First-principles data

With HSE, we obtain for Mo on W's site beside O on Se's site in free-standing monolayer 2H-WSe2 a favoured charge state q for EF in the middle of the gap of 0.00 e and a one and only stable charge state of 0.00 e.

Calculations on a vacancy of Te in free-standing monolayer 2H-MoTe2 with rev-vdW-DF2 yield a favoured charge state q for EF in the middle of the gap of 0.00 e.

Calculations on Cl adsorbed on a freestanding phosphorene monolayer with HSE yield a favoured charge state q for EF in the middle of the gap of 0.00 e, a largest stable q (signed) of 1 e and a lowest accessible stable charge state q of -1 e.

With dielectric-dependent range-separated hybrid r²SCAN, we obtain for interstitial S inside the layer in free-standing monolayer MoS2 (2H) under 2% biaxial compression a favoured charge state q for EF in the middle of the gap of 0.00 e, a largest stable q (signed) of 1 e and a lowest accessible stable charge state q of -1 e.

With HSE, we obtain for Ag adatom on a freestanding h-BN monolayer a favoured charge state q for EF in the middle of the gap of 0.00 e, a largest stable q (signed) of 1 e and a lowest accessible stable charge state q of -1 e.

Calculations on free-standing 2H-MoSe2 monolayer with Cl at the Se site with r²SCAN+rVV10 yield a favoured charge state q for EF in the middle of the gap of 1 e.

With HSE, we obtain for Sn on S's site in free-standing monolayer 2H-WS2 a favoured charge state q for EF in the middle of the gap of 0.00 e, a largest stable q (signed) of 1 e and a lowest accessible stable charge state q of -1 e.

Calculations on Cl adatom on freestanding monolayer 1T-PtSe2 with HSE yield a favoured charge state q for EF in the middle of the gap of 0.00 e, a largest stable q (signed) of 1 e and a lowest accessible stable charge state q of -1 e.

Calculations on nickel ad-atom on a free-standing GaS sheet one layer thick with dielectric-dependent range-separated hybrid r²SCAN yield a favoured charge state q for EF in the middle of the gap of 0.00 e, a largest stable q (signed) of 1 e and a lowest accessible stable charge state q of -2 e.

With HSE, we obtain for interstitial W inside the layer in free-standing monolayer 2H-WTe2 a favoured charge state q for EF in the middle of the gap of 0.00 e, a largest stable q (signed) of 1 e and a lowest accessible stable charge state q of -1 e.

Calculations on an adsorbed Se adatom on a free-standing pentagonal PdSe2 sheet one layer thick with rev-vdW-DF2 yield a favoured charge state q for EF in the middle of the gap of 0.00 e.

With rev-vdW-DF2, we obtain for P on As's site in free-standing monolayer arsenene (buckled honeycomb) a favoured charge state q for EF in the middle of the gap of 0.00 e.

With r²SCAN+rVV10, we obtain for substitutional F on the S site in freestanding 1T-SnS2 monolayer a favoured charge state q for EF in the middle of the gap of 1 e.

With HSE, we obtain for substitutional Si on the Hf site in freestanding 1T-HfS2 monolayer a favoured charge state q for EF in the middle of the gap of 0.00 e, a largest stable q (signed) of 2 e and a lowest accessible stable charge state q of -1 e.